Simulation summary

Compound  System  Method  Remark  Result
amorphous SiO2 surface with an OH density of 4.1 nm⁻²  reaction O-H* + Si(NCO)4 → O-Si(NCO)3* + HNCO at a full inhibitor layer of (dimethylamino)trimethylsilane (bound by SiMe3(NMe2) + H* → SiC3H9* + C2H7N; 2.8 per nm²), less one molecule per cell,, at a gas pressure of 10 Pa, in a 1.45 nm² simulation cell  transition-state theory on ωB97M-V//r²SCAN+rVV10  not checked against measurements; one patch of a glass that a learned potential made; the slab has a lower form; with estimated vibrations  Arrhenius activation energy for reaction from the adsorbed state (250 °C) 1.64 eV; common logarithm of the forward reaction rate coefficient (per second, from the adsorbed state) at 250 °C -4.6; log10 of the backward rate constant (s⁻¹) at 250 °C -3.1; decadic logarithm of the reaction probability per incident molecule at 250 °C -14.1
amorphous HfO2 surface with an OH density of 6.7 nm⁻²  reaction O-H* + GaCl3 → O-GaCl2* + HCl at a full inhibitor layer of (dimethylamino)trimethylsilane (bound by SiMe3(NMe2) + H* → SiC3H9* + C2H7N; 2.5 per nm²), less one molecule per cell,, surface cell area 1.19 nm²  HSE06-D3(BJ)//r²SCAN+rVV10  not checked against measurements; one patch of a glass that a learned potential made  reaction energy from the separated reactants to the adsorbed products -1.82 eV; net reaction energy with reactants and products at infinite separation -1.46 eV
TiN(100) (clean surface)  reaction Mo(CO)6 → Mo(CO)5* + CO* at a full inhibitor layer of methanesulfonic acid (bound by MeSO3H → CH3SO3* + ½ H2; 5.6 per nm²), less one molecule per cell,, at a gas pressure of 10 Pa, in a 1.78 nm² simulation cell  transition-state theory on rev-vdW-DF2//r²SCAN+rVV10  not checked against measurements; a surface atom is drawn up, over an unknown barrier; from a constrained structure, not a true saddle; its electronic state is in doubt; with estimated vibrations  common logarithm of the forward reaction rate coefficient (per second, from the adsorbed state) at 250 °C -32.7
bare tungsten(110)  reaction HfCpCl3 → Hf(C5H5)Cl2* + Cl* (HfCpCl3 = trichloro(cyclopentadienyl)hafnium) at a full inhibitor layer of aniline (bound by aniline → C6H6N* + ½ H2; 2.7 per nm²), at a gas pressure of 10 Pa, in a 1.48 nm² simulation cell  transition-state theory on optB88-vdW//r²SCAN+rVV10  not checked against measurements; from a constrained structure, not a true saddle; the product can fall back, so it assumes a further step that takes 1 s; the top may be a constrained point on the way into the layer; with estimated vibrations  log10 of the net rate per site in s⁻¹ at 150 °C, ignoring competing reactions -7.0; log10 of the net rate per site in s⁻¹ at 250 °C, ignoring competing reactions -8.5; log10 of the net rate per site in s⁻¹ at 350 °C, ignoring competing reactions -9.5